| Formula | System | Theory | Remark | Log10 of the reaction probability per collision from the gas (300 °C, if the layer doesn't block it) |
|---|---|---|---|---|
| the reaction Al(CH3CH(CH2)CH3)3* → Al(CH3CH(CH2)CH3)2* + CH3CH(CH2)CH3* on Al-terminated RuAl(100) precovered with 1.9 acac per nm² | 1.61 nm² cell, acac: acetylacetonate | harmonic transition-state theory on r2SCAN+rVV10//rev-vdW-DF2 | the same calculation in rev-vdW-DF2 missed its lab check on clean surfaces' barriers; the barrier may be too high, as the path starts above the reactants' lowest state; any barrier to entering the layer is left out; only an estimate, as no saddle converged; may be too fast, as any rise to the separated fragments isn't counted | -2.3 |